{"compound": "orthorhombic magnesium zinc oxide (Mg2ZnO3)", "space_group": "Cmc2_1", "method": "revTPSS", "remark": "doubtful: it includes the strain energy of another functional's geometry", "E_f [eV atom⁻¹]": -2.24}
{"compound": "tetragonal NbMo2WIr8Al4", "space_group": "I4/mmm", "method": "DFT (PBEsol)", "E_f [eV atom⁻¹]": -0.68}
{"compound": "orthorhombic Pt-Au compound Pt3Au", "space_group": "Pmmm", "method": "hybrid DFT (HSE06)", "remark": "doubtful: it includes the strain energy of another functional's geometry", "E_f [eV atom⁻¹]": 0.05}
{"compound": "trigonal cesium potassium sodium telluride (CsKNa2Te2)", "space_group": "P-3m1", "method": "hybrid DFT (HSE06)", "E_f [eV atom⁻¹]": -1.11}
{"compound": "rhombohedral Ta-Co-Ru compound Ta2CoRu3", "space_group": "R-3m", "method": "DFT (r2SCAN)", "remark": "doubtful: it includes the strain energy of another functional's geometry", "E_f [eV atom⁻¹]": -0.07}
{"compound": "tetragonal Th2NSbO", "space_group": "I-4m2", "method": "SCAN+rVV10", "remark": "doubtful: it includes the strain energy of another functional's geometry", "E_f [eV atom⁻¹]": -2.45}
{"compound": "orthorhombic iron iridium boride (FeIrB)", "space_group": "Fdd2", "method": "MACE-MPA-0 (machine-learned potential)", "E_f [eV atom⁻¹]": -0.14}
{"compound": "hexagonal Ni-In compound Ni3In2", "space_group": "P6_3/mmc", "method": "r²SCAN+rVV10", "remark": "doubtful: it includes the strain energy of another functional's geometry", "E_f [eV atom⁻¹]": -0.16}
{"compound": "CoCu8", "space_group": "I4/mmm", "method": "DFT (PBEsol)", "E_f [eV atom⁻¹]": 0.08}
{"compound": "tetragonal Y-Zn-Ga compound YZnGa3", "space_group": "I4mm", "method": "DFT (PBEsol)", "E_f [eV atom⁻¹]": -0.44}
{"compound": "monoclinic titanium tin tantalum sulfide (TiSn2TaS8)", "space_group": "P2/m", "system": "2D sheet, 1 monolayer", "method": "HSE06+D3(BJ)", "remark": "doubtful: it includes the strain energy of another functional's geometry", "E_f [eV atom⁻¹]": -0.82}
{"compound": "orthorhombic IrPTe", "space_group": "Pmn2_1", "method": "DFT (PBEsol)", "E_f [eV atom⁻¹]": -0.50}